TiAu, (100) film, about 14 Å thick, with Pt for the outermost Au | HSE12s (remark: doubtful) | net magnetization 0.66 μB per atom
LiSn3BiTe5, (11-20) film, about 9 Å thick (on the ordered crystal's own axes) | r²SCAN | electron affinity 3.96 eV
PdAu3Al (C2/m), (110) facet, d_slab = 11.4 Å | PBEsol | surface energy per unit area 1.35 J/m²
Mg2Cd2S3Te (P3m1), (11-20) facet, d_slab = 6.3 Å | vdW-DF2 | electron affinity 4.12 eV
PuH3 (P63/mmc), Pu-site Hf (Hf_Pu), 1-in-6 replacement | r²SCAN | substitutional energy 0.96 eV
Au2Ag (Cmcm) | PBEsol | density of electronic states g(E) within roughly 0.2 eV on either side of the Fermi level 0.292 states/eV per atom
V4Cr2Mn3 (P-3m1), (11-20) facet, d_slab = 8.0 Å | HSEsol (remark: doubtful: it includes the strain energy of another functional's geometry) | surface energy per unit area 3.81 J/m²
TaMoAs4 (P2/m) | HSE06 | E_f -0.45 eV/atom
Ba2PtCuSb2 (P-6m2), Sb-site Sn (Sn_Sb) (next to 3 Pt), 1-in-8 replacement | HSE06 | density of electronic states g(E) within roughly 0.4 eV on either side of the Fermi level 0.304 states/eV per atom
UO2F2, isolated sheet | r²SCAN | E_vac − E_VBM 9.22 eV
W3VS7Te (P3m1), neutral Te-on-S antisite (site 2 of 7), 36-atom cell | r2SCAN+D3(BJ) (remark: doubtful: the result may have an error that comes from the set-up or the analysis) | average outward breathing displacement of the defect's nearest neighbours 0.154 Å
Y5N (R-3m), (11-20) facet, d_slab = 5.2 Å | HSE06 (remark: doubtful: it includes the strain energy of another functional's geometry) | surface energy per unit area 1.18 J/m²
MgTl2SiTeSe3 (Cm) | HSE06 | mixing energy relative to MgTl2SiTe4 and MgTl2SiSe4 in the I-42m structure 2.781 meV atom⁻¹
CuZrF6 (C2/m), (001) facet, d_slab = 12.4 Å | PBEsol | highest spin moment of any atom 0.783 Bohr magnetons
CuCd2InS4 (I-42m), (100) facet, d_slab = 8.5 Å | PBEsol | E_vac − E_VBM 4.94 eV
Pd8Zn2Sb (C2/m), (110) surface, 11.6 Å film | HSE06 | density of electronic states g(E) within roughly 0.2 eV on either side of the Fermi level 0.310 states/eV per atom
MgAl2Nb6C3 (Cm) | PET-OMAD-S (machine-learned potential) | modulus of rigidity (Hill average) 91.85 GPa | polycrystalline Young's modulus (Hill) 228.1 GPa | maximum zone-centre phonon frequency ω_max of the modelled cell 669.8 cm-1 | mixing energy relative to MgNb2C and AlNb2C in the R3m structure 5.422 meV atom⁻¹ | Poisson's ratio (Hill) 0.241 | longitudinal wave velocity of the polycrystalline aggregate 6.527 km s⁻¹
La2Sn2O7 pyrochlore, La-site Pr (Pr_La), 1-in-8 replacement | PBEsol | unit cell dimension a 10.68 Å | average bond length at the dopant site (8 nearest neighbors) 2.507 Å | relative variation of the volume per atom -0.402 %
Mg2Cd3S3Se2 (Cm), S-site N (N_S) (next to 1 Cd and 3 Mg), 1-in-9 replacement | DD-r2SCANH (remark: doubtful: the run may have ended in a false, metastable or unconverged electronic or spin state) | net spin magnetisation per cell 0.000 Bohr magnetons | highest spin moment of any atom 0.108 Bohr magnetons
Zn3Sn2SiO9 (C2) | PBEsol+D3 | calculated electronic band gap 1.23 eV
Ta2W2S7Te (P3m1), neutral S monovacancy (V_S) (site 5 of 7), simulation box of 36 atoms | r2SCAN+D3(BJ) | density of electronic states g(E) within roughly 0.4 eV on either side of the Fermi level 0.293 states/eV per atom
HfS3 (P21/m), Li substituting for Hf, 1 in 8 | rVV10 | net spin magnetisation per cell 1.004 Bohr magnetons | highest spin moment of any atom 0.142 Bohr magnetons
Ti5WZn2 (I4/mmm), (100) facet, d_slab = 6.8 Å | r2SCAN+SOC (remark: doubtful: it includes the strain energy of another functional's geometry) | surface energy per unit area 2.11 J/m²
MoPtPd, (110)-oriented slab, thickness ≈ 11 Å, indices referred to the ordered cell | SG4 | density of electronic states g(E) within roughly 0.2 eV on either side of the Fermi level 0.867 states/eV per atom